r2SCAN with spin-orbit coupling, self-consistent run on FeNi2 [Cmcm, no. 63] finished: self-consistent r2SCAN magnetocrystalline anisotropy constant K = 0.24 MJ/m³, magnetocrystalline anisotropy energy per magnetic site in r2SCAN with self-consistent spin-orbit coupling = 0.016 meV
r2SCAN with spin-orbit coupling, self-consistent run on Fe3Pd5 [Cmmm] finished: self-consistent r2SCAN magnetocrystalline anisotropy constant K = 0.18 MJ/m³, magnetocrystalline anisotropy energy per magnetic site in r2SCAN with self-consistent spin-orbit coupling = 0.042 meV